First-principles data

We ran CHGNet 0.3.0 (machine-learned potential) on orthorhombic ordered Zr₀.₂₅Ti₀.₇₅N [Cmmm] (uniaxial strain ∥ [100]: +2%) and found that its strain energy E_s is 2.038 meV/atom and its uniaxial stress σ (positive in tension) is 3.285 GPa.

We ran PET-OMat-S+D3(BJ) (machine-learned potential) on chalcopyrite copper indium diselenide [I4̄2d] ((001)-plane biaxial strain: +1.5%, cell clamped out of plane) and found that its strain energy E_s is 4.179 meV/atom and its avg. in-plane stress (+ = tension) is 1.776 GPa.

We ran rigid-ion Morse (force field) on rhombohedral ordered Ba₀.₅Sr₀.₅O [R3̄m] ((112̄0)-plane biaxial strain: -3.6%, cell clamped out of plane) and found that its strain energy E_s is 25.94 meV/atom and its avg. in-plane stress (+ = tension) is -6.746 GPa.

When zinc-blende ZnTe ((001)-plane biaxial strain: +3%, cell clamped out of plane) is calculated with DFT (r2SCAN), the strain energy E_s is 16.71 meV/atom and the avg. in-plane stress (+ = tension) is 2.871 GPa.

When cubic NiSi₂ (nickel disilicide) [Fm3̄m] (+3% equibiaxial strain in (111)) is calculated with DFT (PBEsol) (remark: doubtful), the strain energy E_s is 18.96 meV/atom.

When monoclinic HgPSe₃ [C2/m] (+2% equibiaxial strain in (001)) is calculated with PBE+D3(BJ), the strain energy E_s is 4.947 meV/atom and the avg. in-plane stress (+ = tension) is 1.527 GPa.

When orthorhombic Fe₃Mn₂ [Fmmm] (uniaxial strain ∥ [010]: -1.2%) is calculated with PET-OMat-S (machine-learned potential), the strain energy E_s is 1.033 meV/atom and the uniaxial stress σ (positive in tension) is -2.409 GPa.

We ran PET-MAD-S 1.6 (machine-learned potential) on hexagonal MoP (molybdenum phosphide) [P6̄m2] ((0001)-plane biaxial strain: -3%, cell clamped out of plane) and found that its strain energy E_s is 35.33 meV/atom and its avg. in-plane stress (+ = tension) is -13.85 GPa.

We ran PET-OMat-S (machine-learned potential) on orthorhombic WTaN₂ [Pmm2] (+2% equibiaxial strain in (010)) and found that its strain energy E_s is 17.82 meV/atom and its avg. in-plane stress (+ = tension) is 12.76 GPa.

When trigonal ordered Mg₀.₂₅Zn₀.₇₅O [P3m1] ((112̄0)-plane biaxial strain: +2.4%, cell clamped out of plane) is calculated with rigid-ion Morse (force field), the strain energy E_s is 11.91 meV/atom and the avg. in-plane stress (+ = tension) is 6.443 GPa.

When orthorhombic InPt₂P [Pmn2₁] (uniaxial strain ∥ [001]: +2%) is calculated with PET-OMAD-S (machine-learned potential), the strain energy E_s is 2.645 meV/atom and the uniaxial stress σ (positive in tension) is 2.594 GPa.

We ran MACE-MPA-0 (machine-learned potential) on orthorhombic AlPtCoTi [Pmmm] (-1.6% equibiaxial strain in (001)) and found that its strain energy E_s is 5.965 meV/atom and its avg. in-plane stress (+ = tension) is -4.471 GPa.

When orthorhombic Na₂TeO₃ (disodium tellurite) [Pma2] (uniaxially strained by +1.5% along [100], zero transverse strain) is calculated with DFT (PBE) (remark: doubtful: it includes the strain energy of another functional's geometry), the strain energy E_s is -1.707 meV/atom.

When Li2GeWO6 [R-3] (+3.6% biaxial strain in the (10-10) plane) is calculated with DFT (LDA), the strain energy E_s is 27.41 meV/atom and the avg. in-plane stress (+ = tension) is 12.43 GPa.

We ran CHGNet 0.3.0 (machine-learned potential) on delta-tungsten mononitride [P6̄m2] (-1% equibiaxial strain in (112̄0)) and found that its strain energy E_s is 2.234 meV/atom and its avg. in-plane stress (+ = tension) is -3.539 GPa.

When orthorhombic ordered Hf₀.₇₅Zr₀.₂₅O₂ [Pmm2] (uniaxial strain ∥ [001]: -1%) is calculated with DFT (LDA), the strain energy E_s is 1.340 meV/atom and the uniaxial stress σ (positive in tension) is -3.724 GPa.